Simulation summary

formula  space group  case  functional  remark  E_form [eV per atom]
tetragonal BeCu2GeSe4  I-42m  -  DFT (PBEsol)  -  -0.34
trigonal strontium tin telluride Sr2SnTe3  P-3m1  -  DFT (r2SCAN)  -  -1.41
monoclinic C21H12OSe2  P2/c  -  MACE-MPA-0+D3(BJ) (machine-learned potential)  doubtful: it relaxed to a cell whose proportions differ from the given one's by over 8%  -0.03
TaNi2P2  P-3m1  -  DFT (PBEsol)  -  -0.70
trigonal Zr2PtS2Se4  P3m1  -  vdW-DF2  doubtful: it includes the strain energy of another functional's geometry  -1.12
trigonal V4Mo3Ru2 intermetallic  P-3m1  -  PET-OMAD-S (machine-learned potential)  -  -0.21
tetragonal Sc2SbO2  I4/mmm  -  BLYP  doubtful: it includes the strain energy of another functional's geometry  -2.68
monoclinic Sr5N2SeS  Cm  -  DFT (r2SCAN)  -  -1.40
tetragonal hafnium iridium silicide Hf2IrSi2  P4/mbm  -  PET-OMat-S (machine-learned potential)  -  -0.98
trigonal InSbS3  P3m1  -  rVV10  -  -0.51
trigonal titanium zirconium selenide Ti4ZrSe10  P-3m1  -  optPBE-vdW  -  -1.19
trigonal Sn2As2Se5  P-3m1  P-3m1 site ordering, fraction of unlike pairs = 0%  r2SCAN+rVV10  -  -0.19